ωB97X-D3(BJ) predicts that the saddle point for the gas-phase Si(OCH3)4 + Zn(C2H5)2 → Si(CH2CH3)(OCH3)3 + Zn(C2H5)(CH3O) ligand-exchange reaction (singlet path) has a magnitude of the imaginary wavenumber of 162 1/cm, a Si–Zn bond length (additional bond between the reactants) of 2.56 Å, a Mayer bond order of the additional Si–Zn bond between the two reactants of 0.14, an O–Zn bond length (additional bond between the reactants) of 2.24 Å, a Mayer bond order of the additional O–Zn bond between the two reactants of 0.18 and a sum of Hirshfeld charges on the atoms of the first reactant of -0.09 e.
ωB97X-D3(BJ) predicts that the saddle point for the gas-phase Al(CH3)2Cl + BCl3 → Al(CH3)Cl2 + BCl2CH3 ligand-exchange reaction (singlet path) has a magnitude of the imaginary wavenumber of 300 1/cm and a sum of Hirshfeld charges on the atoms of the first reactant of -0.13 e.
ωB97X-D3(BJ) gives the transition state of the gas-phase oxidative addition Ru(Me-amd)2(CO) + CH4 → RuH(Me-amd)2(CH3)(CO) (singlet path, step 2 of 2; Me-amd: N,N'-dimethylacetamidinate) a magnitude of the imaginary wavenumber of 116 1/cm, a C–H bond length (additional bond between the reactants) of 1.39 Å, a Mayer bond order of the additional C–H bond between the two reactants of 0.41 and a sum of Hirshfeld charges on the atoms of the first reactant of 0.17 e.
ωB97X-D3(BJ) gives the transition state for the gas-phase protolysis reaction W(CH3)6 + HCOOH → W(HCOO)(CH3)5 + CH4 (singlet path) a magnitude of the imaginary wavenumber of 1183 1/cm and a sum of Hirshfeld charges on the atoms of the first reactant of -0.01 e.
B3LYP-D4/C-PCM predicts that the second transition state in the aqueous cleavage of the Ti-N bond of Ti(OOH)(OH)2-NHTi(OH)3 (a cluster model of titanium nitride in peroxide) by F⁻ (3 further explicit waters, etchant at 1 mol/L, a path on which the metal first binds the new group; at this point: Ti-N breaks) has a magnitude of the imaginary wavenumber of 84 1/cm.
ωB97X-D3(BJ) predicts that the transition state of the gas-phase oxidative addition Ir(EtCp)(CO) + H2O → IrH(EtCp)(OH)(CO) (triplet path) has a magnitude of the imaginary wavenumber of 180 1/cm, a sum of Hirshfeld charges on the atoms of the first reactant of 0.16 e and a net spin population on the first reactant fragment of 1.17.
ωB97X-V predicts that the saddle point for the gas-phase RuCl4 + Si2H6 → RuHCl3 + SiH3SiH2Cl ligand-exchange reaction (singlet path) has a magnitude of the imaginary wavenumber of 237 1/cm, a Ru–Si bond length (additional bond between the reactants) of 3.03 Å, a Mayer bond order of the additional Ru–Si bond between the two reactants of 0.17 and a sum of Hirshfeld charges on the atoms of the first reactant of -0.08 e.
ωB97X-D3(BJ) predicts that the transition state of the gas-phase protolysis SiF4 + PH3 → PH2SiF3 + HF (singlet path) has a magnitude of the imaginary wavenumber of 1210 1/cm and a sum of Hirshfeld charges on the atoms of the first reactant of -0.33 e.
ωB97X-D3(BJ) gives the transition state of the gas-phase protolysis GaH2(C2H5) + H2 → GaH3 + C2H6 (singlet path) a magnitude of the imaginary wavenumber of 1504 1/cm, a Ga–H bond length (additional bond between the reactants) of 1.66 Å, a Mayer bond order of the additional Ga–H bond between the two reactants of 0.32 and a sum of Hirshfeld charges on the atoms of the first reactant of 0.01 e.
B3LYP-D4/C-PCM predicts that the second transition state (TS2) on the pathway in which OH⁻ attacks InCl2(H2O)-AsH2 (a cluster representing InAs) in water and breaks its In–As bond (3 further explicit waters, etchant at 1 mol/L, hydrolysis; at this point: In-As breaks) has a magnitude of the imaginary wavenumber of 45 1/cm.
ωB97X-D3(BJ) gives the transition state of the gas-phase protolysis WH2Cp2 + (CH3)2NNH2 → WH(CH3N(CH3)NH)Cp2 + H2 (singlet path) a magnitude of the imaginary wavenumber of 471 1/cm, a W–H bond length (additional bond between the reactants) of 2.43 Å, a Mayer bond order of the additional W–H bond between the two reactants of 0.14 and a sum of Hirshfeld charges on the atoms of the first reactant of -0.14 e.
ωB97X-D3(BJ) predicts that the transition state of the gas-phase ligand exchange SiH2I2 + SnCl4 → SiHClI2 + SnHCl3 (singlet path) has a magnitude of the imaginary wavenumber of 110 1/cm, a Si–Sn bond length (additional bond between the reactants) of 3.17 Å, a Mayer bond order of the additional Si–Sn bond between the two reactants of 0.14 and a sum of Hirshfeld charges on the atoms of the first reactant of -0.04 e.